* L12 PtCu<sub>3</sub>, uniaxial ε_[110] = +3%, ε<sub>⊥</sub> = 0: rMGGAC (remark: doubtful: the run may have ended in a false, metastable or unconverged electronic or spin state) mean density of states in a window of roughly ±0.2 eV centred on E<sub>F</sub> 0.459 states/eV per atom, mean magnitude of the group velocity on the Fermi surface 5.772 10⁵ m/s
* BiSb3S4Se2 (Cm): PET-OMat-S+D3(BJ) (machine-learned potential) average volume per atom 25.3 Å³ per atom
* monoclinic Sc<sub>3</sub>Co<sub>6</sub>AlIn<sub>2</sub> (C2/m, #12): r2SCAN+rVV10 average volume per atom 13.9 Å³ per atom
* InGa5As3Sb3 (P3m1): r2SCAN+D3(BJ)-ATM+SOC (remark: doubtful: it includes the strain energy of another functional's geometry) formation energy from the elements -0.28 eV atom⁻¹
* ScHf2N (Cmmm), on the lattice of ScTi2N: GGA-PBEsol room-temperature resistivity 16.9 μΩ·cm
* tetragonal NbV<sub>3</sub>Au<sub>4</sub> (I4/mmm, #139): HSE net magnetic moment μ 0.78 Bohr magnetons per atom
* BiSbTe2I2 (Pm): r2SCAN+D3(BJ) formation energy from the elements -0.46 eV atom⁻¹
* rhombohedral CdB<sub>2</sub>SiO<sub>6</sub> (R-3, #148): r²SCAN lowest zone-center optical phonon frequency (negative if imaginary) 152.2 cm⁻¹
* orthorhombic RhPt<sub>2</sub>Cu (Pmmm, #47): SevenNet-0 (machine-learned potential) bulk modulus K 211 GPa
* Zr3S2Se4 (R3), at 1 GPa: r2SCAN+D3(BJ) volumetric strain -2.951 %
* rhombohedral Ge<sub>7</sub>Si<sub>3</sub> (R3m, #160), under biaxial strain of +2.4% in the (11-20) plane: r²SCAN calculated electronic band gap 0.32 eV
* PdLiIn2 (Fm-3m): r²SCAN λ 0.406, electron MFP at 300 K 13.57 nm
* tetragonal Sc<sub>3</sub>Co<sub>2</sub>Pd (P4/mmm, #123): rVV10 mean density of states in a window of roughly ±0.4 eV centred on E<sub>F</sub> 0.525 states/eV per atom, spin polarization near the Fermi level 17.89 %, maximum site-projected spin moment 0.790 Bohr magnetons
* BeAg2I2Br2 (Fmm2): GFN1-xTB (tight binding) average volume per atom 33.0 Å³ per atom
* tetragonal Hf<sub>2</sub>As<sub>3</sub>S (P4mm, #99): revTPSS mean density of states in a window of roughly ±0.2 eV centred on E<sub>F</sub> 0.190 states/eV per atom
* ScZn2GaAl (Imm2): HSE average volume per atom 17.3 Å³ per atom
* cubic Nb<sub>3</sub>CrC<sub>4</sub> (Pm-3m, #221), biaxially strained by +2% in the (001) plane, cell otherwise fixed: LAK mean density of states in a window of roughly ±0.2 eV centred on E<sub>F</sub> 0.293 states/eV per atom, spin polarization near the Fermi level -2.45 %, maximum site-projected spin moment 2.600 Bohr magnetons
* tetragonal BaCa<sub>2</sub>Al (P4/mmm, #123): MACE-MPA-0 (machine-learned potential) average volume per atom 37.5 Å³ per atom
* monoclinic K<sub>2</sub>NaH<sub>2</sub>F (Cm, #8), under biaxial strain of +2.4% in the (001) plane: DD-RSH-CAM calculated direct band gap 6.635 eV
* monoclinic ZrTiNb<sub>4</sub>Mo<sub>6</sub> (C2/m, #12): r²SCAN mass density 8.960 g cm⁻³, mean distance to the closest neighbouring atom 2.775 Å, a-axis lattice constant 9.099 Å, unit-cell edge length b 6.442 Å, lattice constant c 7.238 Å, lattice angle β of the conventional cell 108.4 °
* trigonal Fe<sub>7</sub>Al<sub>2</sub> (P-3m1, #164): DFT-LDA (remark: doubtful: it includes the strain energy of another functional's geometry) formation energy from the elements -0.20 eV atom⁻¹
* orthorhombic Ti<sub>2</sub>VGe<sub>6</sub> (C222, #21): PET-MAD-S 1.6 (machine-learned potential) average volume per atom 15.3 Å³ per atom
* In2GeTe (I-42d), +0.8% biaxial strain in the (001) plane: SG4 (remark: without LO-TO splitting) top zone-centre optical mode 237 cm⁻¹
* HfRuIrSi2 (I-4m2): HSE bulk modulus K 226 GPa
* YSc2Al2N5 (I4/mmm): HSE electron effective mass m* 0.31 m₀
* rhombohedral SrCa<sub>3</sub>P<sub>2</sub> (R-3m, #166): HSE06+D3(BJ) calculated electronic band gap 0.00 eV
* tetragonal Sc<sub>2</sub>HfCdC (P4/mmm, #123), cell parameters taken from Sc<sub>2</sub>HfInC: GGA-PBEsol mean density of states in a window of roughly ±0.2 eV centred on E<sub>F</sub> 0.718 states/eV per atom, isotropically averaged Drude plasma energy 1.778 eV, ω<sub>p</sub> (basal plane) 1.653 eV, Drude ħω_p (c-axis component) 2.004 eV, orientationally averaged ρλ figure of merit 33.03 10⁻¹⁶ Ω m², bulk resistivity × MFP, basal plane 33.08 10⁻¹⁶ Ω m²
* Cs4ClBr3 (Pm-3m): HSE calculated direct band gap 5.546 eV
* rhombohedral FeNiO<sub>3</sub> (R-3, #148): r²SCAN formation energy from the elements -1.35 eV atom⁻¹
* MoB (I41/amd), -0.8% biaxial strain in the (100) plane: HSE mean density of states in a window of roughly ±0.2 eV centred on E<sub>F</sub> 0.253 states/eV per atom, strain energy 2.883 meV atom⁻¹, direction-averaged in-plane stress σ<sub>ip</sub> (positive for tension) -5.514 GPa
* tetragonal MgHf<sub>2</sub>Sn (P4/mmm, #123): revTPSS average volume per atom 20.7 Å³ per atom
* orthorhombic calcium metasilicate (CaSiO<sub>3</sub>) (Imma, #74): r²SCAN calculated electronic band gap 5.02 eV